Computed values

crystal & symmetry & system & functional & remark & mean electron mass [m_e] \\
\hline
orthorhombic Ta$_2$O$_5$ (ditantalum pentoxide) & Pmmn & uniaxially strained by -1% along [001] & DFT (PBE) & - & 0.42 \\
tetragonal HfO$_4$Sn & P4/nbm & - & DFT (PBEsol) & - & 0.39 \\
ordered W$_{0.5}$Mo$_{0.5}$O$_3$ & - & 2D sheet, biaxial in-plane strain ε = +0.8% & DFT (LDA) & - & 0.61 \\
tetragonal Ca$_5$OTe$_4$ & I4/mmm & - & DFT (PBEsol) & - & 0.44 \\
rhombohedral AlNi$_2$SbTi$_2$ & R3m & - & DFT (PBEsol) & - & 0.84 \\
CdBe2N2 & P-3m1 & on the lattice of MgBe2N2 & DFT (LDA) & - & 0.51 \\
TiSiO4 & F-43m & +2.4% shear strain between [110] and [001] & DFT (r2SCAN) & doubtful & 4.09 \\
orthorhombic BiF$_4$K & Cmmm & - & RPBE & doubtful & 1.17 \\
Sc$_2$SeTe$_2$ & - & 2D sheet, uniaxial ΔL/L$_0$ = +2.4% along the in-plane direction orthogonal to a shortest lattice vector & DFT (PBE) & doubtful & 0.57 \\
orthorhombic BiIO$_2$Sr & Cmcm & -1.5% [100] uniaxial strain, lateral dimensions fixed & PBEsol+D3 & - & 0.52 \\
rhombohedral Li$_2$O$_6$WZr & R3 & -4.5% (0001) biaxial strain & DFT (PBE) & doubtful & 1.75 \\
rhombohedral LiNbS$_3$ & R3c & -3% (0001) biaxial strain & DFT (PBE) & - & 0.69 \\